SiIn [I-4m2, no. 119] / WC / D(E) averaged from about 0.2 eV below to about 0.2 eV above EF 0.484 states/eV per atom / average electron speed at the Fermi level 10.41 10⁵ m/s
SnZnCu2O4 [P-3m1, no. 164], (0001) plane strained biaxially by -1% / DFT (LDA) / D(E) averaged from about 0.2 eV below to about 0.2 eV above EF 0.558 states/eV per atom